Computed values

At the r2SCAN shifted to the HSE06 gap with spin–orbit coupling level, Cs2UO2Se2 (space group C2/m) shows a calculated blueshift of the absorption onset from the bandgap of 0.16 eV, a direct absorption edge (α = 10 μm⁻¹) of 2.39 eV, a direct-transition absorption coefficient α(589 nm) of 0.56 per μm and a limiting efficiency of a 0.5-micrometre-thick solar cell based on the direct absorption spectrum of 18.8 %.
At the r2SCAN+rVV10 shifted to the HSE06 gap level, TlGdOSe (space group P4/nmm) shows a calculated blueshift of the absorption onset from the bandgap of 0.62 eV, a direct absorption edge (α = 10 μm⁻¹) of 2.46 eV, a direct-transition absorption coefficient α(589 nm) of 4.6 per μm and a limiting efficiency of a 0.5-micrometre-thick solar cell based on the direct absorption spectrum of 17.1 %.
At the r2SCAN shifted to the HSE06 gap level, Na5NpO4 (space group C2/m) shows a calculated blueshift of the absorption onset from the bandgap of 0.10 eV, a direct absorption edge (α = 10 μm⁻¹) of 1.14 eV, a direct-transition absorption coefficient α(589 nm) of 21 per μm and a limiting efficiency of a 0.5-micrometre-thick solar cell based on the direct absorption spectrum of 16.6 %.
According to r2SCAN shifted to the HSE06 gap, K2RuO2F4 (space group C2/m) has a calculated blueshift of the absorption onset from the bandgap of 0.04 eV, a direct absorption edge (α = 10 μm⁻¹) of 4.85 eV, a direct-transition absorption coefficient α(589 nm) of 0.00 per μm and a limiting efficiency of a 0.5-micrometre-thick solar cell based on the direct absorption spectrum of 1.9 %.
At the r2SCAN+rVV10 shifted to the HSE06 gap level, Rb2CdGeBr6 (space group R-3) shows a calculated blueshift of the absorption onset from the bandgap of 0.77 eV, a direct absorption edge (α = 10 μm⁻¹) of 2.99 eV, a direct-transition absorption coefficient α(589 nm) of 0.00 per μm and a limiting efficiency of a 0.5-micrometre-thick solar cell based on the direct absorption spectrum of 3.5 %.
At the r2SCAN+U shifted to the HSE06 gap level, CaMn4O6 (space group P21) shows a calculated blueshift of the absorption onset from the bandgap of 0.09 eV, a direct absorption edge (α = 10 μm⁻¹) of 2.32 eV, a direct-transition absorption coefficient α(589 nm) of 0.00 per μm and a limiting efficiency of a 0.5-micrometre-thick solar cell based on the direct absorption spectrum of 17.6 %.
At the r2SCAN+U shifted to the HSE06 gap level, Ra2NbVO6 (space group I4/mmm) shows a calculated blueshift of the absorption onset from the bandgap of 1.53 eV, a direct absorption edge (α = 10 μm⁻¹) of 3.91 eV, a direct-transition absorption coefficient α(589 nm) of 0.0091 per μm and a limiting efficiency of a 0.5-micrometre-thick solar cell based on the direct absorption spectrum of 1.3 %.
At the r2SCAN shifted to the HSE06 gap level, CmCoH4 (space group Cmcm) shows a calculated blueshift of the absorption onset from the bandgap of 0.40 eV, a direct absorption edge (α = 10 μm⁻¹) of 2.37 eV, a direct-transition absorption coefficient α(589 nm) of 3.9 per μm and a limiting efficiency of a 0.5-micrometre-thick solar cell based on the direct absorption spectrum of 20.6 %.